Task: estimate the r²SCAN+rVV10//rev-vdW-DF2 result for the dissociation of adsorbed HCOOH into adsorbed HCOO and H on Mo(110) with 1.7 preadsorbed ethylbenzene molecules per nm² (1.75 nm² cell, PhEt: ethylbenzene) (remark: the same calculation in rev-vdW-DF2 missed its lab check on clean surfaces' barriers; the search may have missed a lower arrangement of the layer; the clean surface's cell may differ in width).
Answer: TS energy shift, covered minus clean surface, gas-referenced -0.08 eV

Q: What does rev-vdW-DF2 give for the reaction Rh(acac)(CO)2* + O* → Rh(CH3C(O)CHC(CH2)O)(CO)2* + OH* on Rh(111) precovered with 7.6 O per nm² (1.57 nm² cell, acac: acetylacetonate) (remark: this method missed its lab check on clean surfaces' barriers; the layer rearranges into a higher form than its reference, and a lower one may exist; the search may have missed a lower arrangement of the layer; the clean surface's cell may differ in width)?
A: The TS energy shift, covered minus clean surface, gas-referenced is 2.63 eV.

Q: What does rev-vdW-DF2 give for the reaction SiCl2SiCl3* → SiCl3* + SiCl2* on Si-terminated tetragonal MoSi2(112) precovered with 3.2 CH per nm² (simulation cell of 1.24 nm² in the surface plane) (remark: this method missed its lab check on clean surfaces' barriers; the barrier may be too high, as the path starts above the reactants' lowest state; the surface itself rearranges; the clean surface's value is doubtful)?
A: The TS energy shift, covered minus clean surface, gas-referenced is 0.05 eV.

Q: What does optB88-vdW//rev-vdW-DF2 give for the reaction CpH* → (Cp)* + H* on Al/Ni-terminated NiAl(110) precovered with 6.4 Al(CH3) per nm² (simulation cell of 0.94 nm² in the surface plane) (remark: the same calculation in rev-vdW-DF2 missed its lab check on clean surfaces' barriers; the layer rearranges into a higher form than its reference, and a lower one may exist; it binds differently on the clean surface)?
A: The TS energy shift, covered minus clean surface, gas-referenced is 2.19 eV.

Task: estimate the optB88-vdW//rev-vdW-DF2 result for the reaction Ir(acac)3* → Ir(acac)2* + acac* on Ir(111) precovered with 1.9 acac per nm² (1.61 nm² cell, acac: acetylacetonate) (remark: the same calculation in rev-vdW-DF2 missed its lab check on clean surfaces' barriers; the barrier may be too high, as the path starts above the reactants' lowest state; the clean surface was searched harder than the layer; DFT didn't follow the whole path; it binds differently on the clean surface; the clean surface's value is doubtful).
Answer: TS energy shift, covered minus clean surface, gas-referenced 1.71 eV

Task: estimate the RPBE//rev-vdW-DF2 result for AlH(CH3)2* → AlH(CH3)* + CH3* on acac-precovered, Al-terminated θ-CuAl2(001) (2.2 acac/nm²) (1.83 nm² cell, acac: acetylacetonate) (remark: the layer has a lower arrangement that the search missed; the surface itself rearranges; counts from the reactant's rearranged layer; the clean surface's cell may differ in width; the top lies below the separated reactants or products).
Answer: TS energy shift, covered minus clean surface, gas-referenced 0.34 eV

Q: What does rev-vdW-DF2 give for SiH(CH3)3* → SiH(CH3)2* + CH3* on Ru(0001) precovered with 11.8 Si atoms/nm² (simulation cell of 1.02 nm² in the surface plane) (remark: this method missed its lab check on clean surfaces' barriers; the barrier may be too high, as the path starts above the reactants' lowest state; counts from the reactant's rearranged layer; the top may be too high, as its layer is in a higher form than the reactant's; the clean surface's value is doubtful; it binds differently on the clean surface)?
A: The TS energy shift, covered minus clean surface, gas-referenced is 0.52 eV.

Task: estimate the RPBE//rev-vdW-DF2 result for the reaction SiH4* → SiH3* + H* on Ni/Si-terminated NiSi(111) precovered with 2.6 Si per nm² (1.16 nm² cell) (remark: the clean surface's value is doubtful; it binds differently on the clean surface).
Answer: TS energy shift, covered minus clean surface, gas-referenced 0.25 eV

Q: What does optB88-vdW//rev-vdW-DF2 give for the reaction Ti(N(CH3)2)2Cl2* → Ti(N(CH3)2)Cl2* + N(CH3)2* on Si-terminated C54-TiSi2(111) precovered with 17.6 Si per nm² (simulation cell of 1.36 nm² in the surface plane) (remark: the same calculation in rev-vdW-DF2 missed its lab check on clean surfaces' barriers; the layer has a lower arrangement that the search missed; the saddle has no imaginary mode on a rigid slab; counts from the reactant's rearranged layer; the search may have missed a lower arrangement of the layer; DFT didn't follow the whole path; it binds differently on the clean surface)?
A: The TS energy shift, covered minus clean surface, gas-referenced is 0.60 eV.